## SrPt5 in P6/mmm
r²SCAN results
absorption cross section per particle volume (C_abs/V) for a small sphere immersed in water, 400 to 700 nm: 15 μm²/μm³
absorption cross section per particle volume (C_abs/V) for a small sphere immersed in water, 700 to 1350 nm: 4.1 μm²/μm³

## Nb2V3Ni in R-3m, No. 166
r²SCAN results
absorption cross section per particle volume (C_abs/V) for a small sphere immersed in water, 400 to 700 nm: 11 μm²/μm³
absorption cross section per particle volume (C_abs/V) for a small sphere immersed in water, 700 to 1350 nm: 3.7 μm²/μm³

## Nb4BSe5 in C2/m, No. 12
r²SCAN results
absorption cross section per particle volume (C_abs/V) for a small sphere immersed in water, 400 to 700 nm: 15 μm²/μm³
absorption cross section per particle volume (C_abs/V) for a small sphere immersed in water, 700 to 1350 nm: 3.4 μm²/μm³

## CaHf4S8 in R-3m, No. 166
r²SCAN results
absorption cross section per particle volume (C_abs/V) for a small sphere immersed in water, 400 to 700 nm: 3.0 μm²/μm³
absorption cross section per particle volume (C_abs/V) for a small sphere immersed in water, 700 to 1350 nm: 17 μm²/μm³

## Zr2RuPd in P4/mmm, No. 123
r²SCAN results
absorption cross section per particle volume (C_abs/V) for a small sphere immersed in water, 400 to 700 nm: 16 μm²/μm³
absorption cross section per particle volume (C_abs/V) for a small sphere immersed in water, 700 to 1350 nm: 6.0 μm²/μm³

## Y2MnAuC in P4/mmm, No. 123
r²SCAN results
absorption cross section per particle volume (C_abs/V) for a small sphere immersed in water, 400 to 700 nm: 20 μm²/μm³
absorption cross section per particle volume (C_abs/V) for a small sphere immersed in water, 700 to 1350 nm: 8.4 μm²/μm³

## V3Zn2N in P4132, No. 213
r²SCAN results
absorption cross section per particle volume (C_abs/V) for a small sphere immersed in water, 400 to 700 nm: 13 μm²/μm³
absorption cross section per particle volume (C_abs/V) for a small sphere immersed in water, 700 to 1350 nm: 4.0 μm²/μm³

## Nb6RuPt in Pm-3, No. 200
r²SCAN results
absorption cross section per particle volume (C_abs/V) for a small sphere immersed in water, 400 to 700 nm: 9.4 μm²/μm³
absorption cross section per particle volume (C_abs/V) for a small sphere immersed in water, 700 to 1350 nm: 2.7 μm²/μm³

## Pd3PtGe4 in Pm, No. 6
r²SCAN results
absorption cross section per particle volume (C_abs/V) for a small sphere immersed in water, 400 to 700 nm: 14 μm²/μm³
absorption cross section per particle volume (C_abs/V) for a small sphere immersed in water, 700 to 1350 nm: 5.7 μm²/μm³

## Y2FeCo3Si4 in P-4m2
r²SCAN results
absorption cross section per particle volume (C_abs/V) for a small sphere immersed in water, 400 to 700 nm: 18 μm²/μm³
absorption cross section per particle volume (C_abs/V) for a small sphere immersed in water, 700 to 1350 nm: 7.4 μm²/μm³

## CaBe2Ge2-type LaIr2Si2
r²SCAN results
absorption cross section per particle volume (C_abs/V) for a small sphere immersed in water, 400 to 700 nm: 17 μm²/μm³
absorption cross section per particle volume (C_abs/V) for a small sphere immersed in water, 700 to 1350 nm: 5.8 μm²/μm³

## CoPtO2 in R-3m, No. 166
r2SCAN+U results
absorption cross section per particle volume (C_abs/V) for a small sphere immersed in water, 400 to 700 nm: 16 μm²/μm³
absorption cross section per particle volume (C_abs/V) for a small sphere immersed in water, 700 to 1350 nm: 6.7 μm²/μm³

## Co2NiAl4 in R-3m
r²SCAN results
absorption cross section per particle volume (C_abs/V) for a small sphere immersed in water, 400 to 700 nm: 23 μm²/μm³
absorption cross section per particle volume (C_abs/V) for a small sphere immersed in water, 700 to 1350 nm: 5.0 μm²/μm³

## Y4S3 in C2/m
r²SCAN results
absorption cross section per particle volume (C_abs/V) for a small sphere immersed in water, 400 to 700 nm: 38 μm²/μm³
absorption cross section per particle volume (C_abs/V) for a small sphere immersed in water, 700 to 1350 nm: 5.8 μm²/μm³

## SrGa2 in P6/mmm
r²SCAN results
absorption cross section per particle volume (C_abs/V) for a small sphere immersed in water, 400 to 700 nm: 16 μm²/μm³
absorption cross section per particle volume (C_abs/V) for a small sphere immersed in water, 700 to 1350 nm: 4.8 μm²/μm³

## Pd14SnSb in P4/mmm, No. 123
r²SCAN results
absorption cross section per particle volume (C_abs/V) for a small sphere immersed in water, 400 to 700 nm: 17 μm²/μm³
absorption cross section per particle volume (C_abs/V) for a small sphere immersed in water, 700 to 1350 nm: 4.3 μm²/μm³